Calculated properties

crystal & space group & functional & theoretical band gap [eV] \\
\hline
CaLa2Te3 & Immm & r²SCAN+rVV10 & 0.0 \\
Rb$_{3}$CePa$_{2}$Te$_{6}$ & C2/m & HSE06 & 0.0 \\